Calculations on Ca11Si4O18S (I4/mmm) with r²SCAN yield a density of 3.02 g/cm³, an energy above competing phases of 21 meV/atom and a cohesive energy of 6.06 eV/atom. Experiment gives Ca11Si4O18S (jasmundite, I-4m2) a density of 3.01 g/cm³ (X-ray density).
With r²SCAN, we obtain for MgCu2-type BaPt2 a density of 13.74 g/cm³, an energy above competing phases of -44 meV/atom, a cohesive energy of 5.33 eV/atom and a states at Fermi level of 0.46 per eV per atom.
With r2SCAN+rVV10, we obtain for HfTiNCl2 (P3m1) a density of 6.36 g/cm³, an energy above competing phases of 42 meV/atom, a cohesive energy of 5.73 eV/atom and a states at Fermi level of 0.28 per eV per atom.
Calculations on Ca2Cu3Ga (Cm) with r²SCAN yield a density of 5.00 g/cm³, an energy above competing phases of 47 meV/atom, a cohesive energy of 3.33 eV/atom and a states at Fermi level of 0.55 per eV per atom.
With r²SCAN, we obtain for the copper beryllium phosphide CuBeP (P4/nmm) a density of 4.60 g/cm³, an energy above competing phases of 15 meV/atom and a cohesive energy of 3.92 eV/atom.
With r²SCAN, we obtain for Sc3AsS2 (Immm) a density of 4.06 g/cm³, an energy above competing phases of 6 meV/atom and a states at Fermi level of 0.48 per eV per atom.
Calculations on the sodium barium bismuth oxide NaBa4Bi3O12 (Im-3m) with r²SCAN yield a density of 7.36 g/cm³, an energy above competing phases of -35 meV/atom and a cohesive energy of 4.50 eV/atom.
Calculations on the scandium rhodium germanide Sc6Rh30Ge19 (Pm) with r²SCAN yield a density of 9.25 g/cm³, an energy above competing phases of 68 meV/atom, a cohesive energy of 5.42 eV/atom and a states at Fermi level of 0.41 per eV per atom.
With r²SCAN, we obtain for Cd2Ge3O8 (C2/m) a density of 6.41 g/cm³, an energy above competing phases of -4 meV/atom and a cohesive energy of 4.50 eV/atom.
Calculations on alpha-PbO2-type GeO2 (Pbcn) with r²SCAN yield a density of 6.35 g/cm³, an energy above competing phases of 36 meV/atom and a cohesive energy of 4.97 eV/atom. Measurements on GeO2 (rutile, P42/mnm) find a density of 6.2777 g/cm³ (298 K, X-ray density) and a cohesive energy of 340.9 kcal/mol.
With r²SCAN, we obtain for ScAgAu3 intermetallic (Cm) a density of 13.95 g/cm³, a cohesive energy of 3.96 eV/atom and a states at Fermi level of 0.295 per eV per atom.
With r²SCAN, we obtain for Li7Lu2Ir3 intermetallic (P4/mmm) a density of 7.50 g/cm³, an energy above competing phases of 67 meV/atom, a cohesive energy of 3.76 eV/atom and a states at Fermi level of 0.32 per eV per atom.